DFT results

With revPBE, we obtain for neutral H in an interstitial position in Al₃As₅Ga₃Sb in P1, no. 1 (supercell size: 24 atoms, reference: pure elements) (remark: doubtful: it includes the strain energy of another functional's geometry) a formation energy of 1.9 eV.